First-principles data

[PBEsol] hexagonal Gd2O3 in P-3m1, (0001) surface, 5.8 Å film: net moment = 2.80 μB/atom
[PBEsol] FeCo₇ intermetallic in P-6m2, #187, (11-20)-oriented surface, slab thickness = 4.9 Å: net moment = 1.90 μB/atom
[LDA] Ni₃Cu intermetallic in Imm2, #44: net moment = 0.39 μB/atom
[HSE06] CrHfS₂Te₂ in P2/m, #10, isolated sheet, number of layers: 1: net moment = 0.44 μB/atom